DFT results

Formula	System	Theory	Remark	Impurity segregation energy with respect to a substitutional lattice site in bulk MoSi2 (negative if bound) [eV]
Cl replacing Si at the (211) twin in C11b-structured MoSi2	solute on the Si site 2.0 Å away from the interface plane, boundary area of 0.85 nm² per solute atom	DFT-r2SCAN	not checked against measurements	-0.22